At the r2SCAN, from the optical spectrum level, K₃Cu₄Se₄ in C2/m (wavelength: 633, thickness: 10) shows a Drude plasma frequency of 2.13 eV.

At the r²SCAN level, Nb₂In₇C in R3̄m shows a solar absorptance αs (flat surface) of 19 %, a localised surface plasmon Q factor (−ε1/ε2) for 633 nm light of 1.04, a reflectivity at 633 nm of 80 %, a visible light transmittance of a film 10 nm thick of 13 %, a polarization contrast in reflectance at 633 nm of 13 points and an average interband ε2 from 800 to 2500 nm of 102.3.

At the GGA-PBEsol level, LuRh₇ in Fm3̄m shows a mean atomic volume of 14.3 Å3/atom.

At the r²SCAN level, Nb₂MoSnH₂ in P4₂/mmc shows a net magnetic moment μ of 0.00 μ_B/atom.

At the r2SCAN, of the electrons alone, at long wavelengths level, Ca₃Al₂As₄ in C2/c shows a refractive index of 2.907 and an optical anisotropy Δn of 0.149.

According to r²SCAN, Sr₂WO₅ in Pna2₁ has a static dielectric constant of 41.1.

At the r²SCAN level, LaInOI₂ in P4/nmm shows an electron effective mass of 0.70 m_0.

According to LDA, for one domain at 0 K, 2H-ZnSe has an abs(d33) of 0.7 pC/N.

At the r2SCAN with independent particles and HSE06's gap, where absorption reaches 1 per μm level, LiMg2TcN4 in Pnma shows an optical absorption edge taken at α = 1 μm⁻¹ of 3.08 eV.

At the HSE level, Ca₂GeO₄ in Pnma shows a calculated Eg (direct) of 5.56 eV, a density ρ of 3.54 g/cc and an energy above the lowest-energy combination of other phases of -44 meV/atom. In the lab, it shows a density of 3.53 g/cm³ (γ, olivine type).

At the r²SCAN level, CaV₂O₆ in C2/m shows a mean atomic volume of 14.2 Å3/atom.

At the r²SCAN level, LiBi in P6̄m2 shows a formation energy from the elements of -0.34 eV atom⁻¹.

At the r²SCAN level, ZrPdSb in P4/nmm shows a density ρ of 8.81 g/cc, an energy above the lowest-energy combination of other phases of 63 meV/atom, a cohesive energy (E_coh) of 4.88 eV atom⁻¹ and a N(EF) of 0.47 per eV per atom.

According to r²SCAN, TiSiTe in P4/nmm has a 300 K resistivity of 8-nm-wide square nanowires calculated with the r²SCAN functional of 30.1 μΩ·cm.

According to PBE against the same structure, PtZnSi in F-43m (compare: structure) has a PBE energy relative to the lower-energy structure reported in the trial of 62 meV/atom.

According to r²SCAN, ZnPd(CN)₄ in P4₂/mcm has a mean atomic volume of 19.4 Å3/atom.